Computed values

compound; space group; case; functional; remark; surface energy [J/m2]
FeLaSi; P4/nmm; (100) facet, 8.1 Å thin film; r²SCAN+rVV10; doubtful: it includes the strain energy of another functional's geometry; 1.65
CdMgO₃Zn; P2₁/m; (100) facet, 11.0 Å thin film; BLYP; doubtful: it includes the strain energy of another functional's geometry; 1.56
Cd₃HgMgTe₅; Imm2; (100) facet, 9.4 Å thin film; DFT-LDA; doubtful: it includes the strain energy of another functional's geometry; 0.38
ZnSiN₂ (zinc silicon nitride); P3m1; (112̄0) facet, 6.1 Å thin film; optB88-vdW; -; 1.23